DFT results

formula	symmetry	case	theory	remark	result
cubic BAs	F-43m	Si substitutional on As	HSE06 + a hydrogenic model with r2SCAN's band mass	not checked against measurements	(0/−1) thermodynamic transition level above the valence band edge 0.07 eV; (0/−1) thermodynamic transition level below the conduction band edge 1.75 eV
an extra Mo atom in amorphous SiOCN with 11% H	-	mean over cells' lowest sites	DD-PBE0 on r2SCAN geometries	not checked against measurements; the glass is a bond-switching model; this method may prefer other sites	(+3/+2) thermodynamic transition level above the valence band edge 1.20 eV; (+2/+1) thermodynamic transition level above the valence band edge 2.62 eV
beta-Si$_3$N$_4$	P6$_3$/m	pair made of an Al substitutional on Si and a H interstitial defect, lowest formation energy configuration for each q	r2SCAN	the pair may not be bound; not checked against measurements	(0/−2) thermodynamic transition level above the valence band edge 3.35 eV; pressure coefficient of the energy separation from the VBM up to the (0/-2) level 10 meV/GPa; pressure coefficient of the (0/-2) transition level relative to the conduction band, as depth below the CBM 5 meV/GPa
antimonselite (Sb$_2$Se$_3$)	-	Y substitutional on Sb, 4c site, 6-fold coordinated by selenium, average site–Se distance 2.95 Å	r2SCAN+rVV10 with HSE06 band edges	the carriers may be the host's own; a charge may not be stable; less sure for a partly filled d or f shell	(+2/0) thermodynamic transition level above the valence band edge 0.27 eV; (+2/0) thermodynamic transition level below the conduction band edge 1.14 eV; (0/−2) thermodynamic transition level above the valence band edge 1.29 eV; (0/−2) thermodynamic transition level below the conduction band edge 0.12 eV
1T-SnS$_2$ (monolayer, free-standing), defect: Bi adatom	-	-	r2SCAN+rVV10	depends on the cell's size; the carrier is lower when delocalised; such values missed their lab check	(0/−1) thermodynamic transition level above the valence band edge 2.29 eV; (0/−1) thermodynamic transition level below the conduction band edge -0.34 eV; ε(0/-1) vs. vacuum -4.82 eV
N dopant at the O site of amorphous In-Ga-O with cation ratio In:Ga = 1:5	-	O site, originally CN = 3 with r(O–Ga) = 1.85, 1.86 Å and r(O–In) = 2.18 Å	r2SCAN	a learned potential made the glass; not checked against measurements, and a related check on crystals missed; one site in one model	(+1/−1) thermodynamic transition level above the valence band edge 1.25 eV
wurtzite GaN	P63mc	Nb on Ga's site, net spin 0 μB at charge +2 and 1 μB at charge +1	HSE06	-	(+2/+1) thermodynamic transition level above the valence band edge 2.36 eV; (+2/+1) thermodynamic transition level below the conduction band edge 0.85 eV
3C-SiC	F-43m	La on Si's site	G0W0 from r2SCAN + r2SCAN relaxation energies	less sure for a partly filled d or f shell; not converged with the cell's size; not checked against measurements	(0/−1) thermodynamic transition level above the valence band edge 1.58 eV